DFT results

Task: estimate the RPBE on r2SCAN geometries result for Ru_Ti in a-Ru₅₀Ti₅₀ (mean over sites) (remark: not checked against measurements; a learned potential made the glass; only 1 site gave a value).
Answer: E_sub with μ_Ru and μ_Ti set to the bulk elements 0.81 eV

Task: estimate the BEEF-vdW on rescaled rev-vdW-DF2 geometries result for substitutional Si at the Ir site 0.6 Å below the surface of Si-terminated IrSi(011) (axes b < a < c, Si relaxes off the site) (remark: the same calculation in rev-vdW-DF2 missed its lab check on pure metals; metastable, as the impurity lies lower away from the site).
Answer: formation energy of substitutional Si on the Ir site (referenced to the elemental solids) 1.01 eV

Task: estimate the RPBE on rescaled rev-vdW-DF2 geometries result for substitutional F on one Sc site 4.8 Å below the Sc-terminated ScSi(010) surface (axes c < a < b, F relaxes off the site) (remark: the same calculation in rev-vdW-DF2 missed its lab check on pure metals).
Answer: incorporation energy of F in place of Sc (F supplied by gaseous HF minus ½ H₂, displaced atom going to crystalline Sc) 2.58 eV

Q: What does BEEF-vdW on rescaled rev-vdW-DF2 geometries give for a single carbon atom substituted into the tungsten lattice 2.2 Å beneath the (110) face (C relaxes off the site) (remark: the same calculation in rev-vdW-DF2 missed its lab check on pure metals)?
A: The formation energy of substitutional C at the W site with respect to CH₄(g) − 2 H₂(g) and W(s) is 4.03 eV and the seg. energy (ref. like site at depth 4.4 Å, negative favors this site) is -0.37 eV.

Task: estimate the rev-vdW-DF2 result for a single titanium atom substituted into the aluminum lattice 4.7 Å beneath the (111) face (remark: this method missed its lab check on pure metals).
Answer: formation energy of substitutional Ti on the Al site (referenced to the elemental solids) -1.25 eV

Task: estimate the BEEF-vdW on rescaled rev-vdW-DF2 geometries result for the Ti_Si defect in the topmost plane of the Si-terminated (111) surface of NiSi₂ (Ti relaxes off the site) (remark: the same calculation in rev-vdW-DF2 missed its lab check on pure metals).
Answer: formation energy of substitutional Ti on the Si site (referenced to the elemental solids) -0.38 eV and seg. energy (ref. like site at depth 4.6 Å, negative favors this site) 0.12 eV

Task: estimate the RPBE on rescaled rev-vdW-DF2 geometries result for the W_Ni defect 0.1 Å beneath the Ni/Si-terminated (010) surface of NiSi (axes b < a < c) (remark: the same calculation in rev-vdW-DF2 missed its lab check on pure metals).
Answer: W_Ni defect formation energy (μ_W from solid W, μ_Ni from ferromagnetic bulk Ni) 2.05 eV and seg. energy (ref. like site at depth 5.0 Å, negative favors this site) -0.01 eV

Q: What does r2SCAN+rVV10 on rescaled rev-vdW-DF2 geometries give for one arsenic atom incorporated in MnP-type RhSi at the silicon lattice site 1.4 Å below the (011) surface terminated by silicon (axes b < a < c) (remark: the same calculation in rev-vdW-DF2 missed its lab check on pure metals)?
A: The substitution energy of As for Si (As referenced to gas-phase AsH₃ minus 3/2 H₂, Si to solid Si) is -0.11 eV and the seg. energy (ref. like site at depth 4.2 Å, negative favors this site) is -0.18 eV.

Q: What does BEEF-vdW on rescaled rev-vdW-DF2 geometries give for Ni in place of one Si atom 6.1 Å below the Si-terminated CoSi2(111) surface (remark: the same calculation in rev-vdW-DF2 missed its lab check on pure metals; the thin clean slab is slightly more stable with its upper planes slid)?
A: The Ni-for-Si replacement energy (reference states: ferromagnetic solid for Ni, elemental solid for Si) is 0.65 eV.

Task: estimate the rev-vdW-DF2 result for Mn in place of one Ta atom in the top plane of the Ta(110) surface (remark: this method missed its lab check on pure metals; a lower magnetic state may have been missed).
Answer: substitution energy E_sub (references: gas-phase Mn atom, bulk solid Ta) -3.86 eV

Task: estimate the RPBE on rescaled rev-vdW-DF2 geometries result for Cl in place of one Ti atom 0.2 Å below the Si/Ti-terminated Ti5Si3(0001) surface (Cl relaxes off the site) (remark: the same calculation in rev-vdW-DF2 missed its lab check on pure metals).
Answer: incorporation energy of Cl in place of Ti (Cl supplied by gaseous HCl minus ½ H₂, displaced atom going to crystalline Ti) -0.21 eV

Task: estimate the BEEF-vdW on rescaled rev-vdW-DF2 geometries result for P in place of one Al atom 2.1 Å below the Al/Ni-terminated NiAl(110) surface (remark: the same calculation in rev-vdW-DF2 missed its lab check on pure metals).
Answer: substitution energy of P for Al (P referenced to gas-phase PH₃ minus 3/2 H₂, Al to solid Al) 0.75 eV and seg. energy (ref. like site at depth 4.2 Å, negative favors this site) -0.32 eV

Task: estimate the BEEF-vdW on rescaled rev-vdW-DF2 geometries result for In-doped stepped Ru(10-15) (one substitutional dopant in the top plane) (remark: the same calculation in rev-vdW-DF2 missed its lab check on pure metals).
Answer: substitution energy of In for Ru (In referenced to gas-phase InH₃ minus 3/2 H₂, Ru to solid Ru) -3.70 eV and seg. energy (ref. like site at depth 3.9 Å, negative favors this site) -2.60 eV

Q: What does rev-vdW-DF2 give for the S_Si defect in the terminating Si plane of the C54 TiSi₂(111) surface (axes a < b < c) (remark: this method missed its lab check on pure metals; the clean surface is partly reconstructed)?
A: The E_sub (S from H₂S(g) − H₂(g), Si to Si(s)) is -1.41 eV and the seg. energy (ref. like site at depth 4.4 Å, negative favors this site) is -1.27 eV.

Task: estimate the rev-vdW-DF2 result for Al-terminated γ-TiAl(110) with one Al atom replaced by B at a depth of 2.7 Å (indices of the four-atom cell) (remark: this method missed its lab check on pure metals).
Answer: substitution energy of B for Al (B referenced to gas-phase BH₃ minus 3/2 H₂, Al to solid Al) 0.57 eV and seg. energy (ref. like site at depth 5.5 Å, negative favors this site) 0.10 eV

Q: What does RPBE on rescaled rev-vdW-DF2 geometries give for one gallium atom incorporated in delta-phase Ni₂Si at the nickel lattice site 4.4 Å below the (100) surface terminated by nickel (axes b < a < c) (remark: the same calculation in rev-vdW-DF2 missed its lab check on pure metals; the clean slab may be magnetic)?
A: The Ga_Ni defect formation energy with chemical potentials from gas-phase GaH₃ minus 3/2 H₂ for Ga and the ferromagnetic elemental solid for Ni is 0.24 eV.